ZnBe2V2O8 (P-3), temperature: 300 by HSE06 -> BTE-predicted c-direction phonon thermal conductivity κ_ph at 300 K in HSE06 5.20 W/(m K)
Ge3TeSe2 (P3m1, no. 156), temperature: 300 by HSE06 -> BTE-predicted c-direction phonon thermal conductivity κ_ph at 300 K in HSE06 1.12 W/(m K)